{"compound": "YbLu2Te4", "space_group": "No. 12", "system": "U: 5, valence: 2", "method": "r2SCAN+U, with Yb²⁺ and U = 5 eV", "position of the highest occupied 4f level (r2SCAN+U) [eV]": -0.5}
{"compound": "NaEuO2", "space_group": "No. 141", "system": "U: 5, valence: 3", "method": "r2SCAN+U, with Eu³⁺ and U = 5 eV", "position of the highest occupied 4f level (r2SCAN+U) [eV]": -3.6, "r2SCAN+U energy of the lowest unoccupied 4f state [eV]": 2.2}
{"compound": "KSr2GdTe4", "space_group": "No. 139", "system": "U: 5, valence: 3", "method": "r2SCAN+U, with Gd³⁺ and U = 5 eV", "position of the highest occupied 4f level (r2SCAN+U) [eV]": -8.4, "r2SCAN+U energy of the lowest unoccupied 4f state [eV]": 3.6}
{"compound": "CeNb3O9", "space_group": "No. 47", "system": "U: 5, valence: 3", "method": "r2SCAN+U, with Ce³⁺ and U = 5 eV", "position of the highest occupied 4f level (r2SCAN+U) [eV]": -0.3, "r2SCAN+U energy of the lowest unoccupied 4f state [eV]": 5.6}
{"compound": "spinel Yb2MnSe4", "system": "U: 5, valence: 3", "method": "r2SCAN+U, with Yb³⁺ and U = 5 eV", "position of the highest occupied 4f level (r2SCAN+U) [eV]": -5.7, "r2SCAN+U energy of the lowest unoccupied 4f state [eV]": 0.1}
{"compound": "EuBrF", "space_group": "No. 129", "system": "U: 5, valence: 2", "method": "r2SCAN+U, with Eu²⁺ and U = 5 eV", "position of the highest occupied 4f level (r2SCAN+U) [eV]": 1.6, "r2SCAN+U energy of the lowest unoccupied 4f state [eV]": 12.4}
{"compound": "EuTiTaO6", "space_group": "No. 149", "system": "U: 5, valence: 3", "method": "r2SCAN+U, with Eu³⁺ and U = 5 eV", "position of the highest occupied 4f level (r2SCAN+U) [eV]": -3.7, "r2SCAN+U energy of the lowest unoccupied 4f state [eV]": 2.1}
{"compound": "Ba2EuSbO6", "space_group": "No. 87", "system": "U: 5, valence: 3", "method": "r2SCAN+U, with Eu³⁺ and U = 5 eV", "position of the highest occupied 4f level (r2SCAN+U) [eV]": -3.0, "r2SCAN+U energy of the lowest unoccupied 4f state [eV]": 2.7}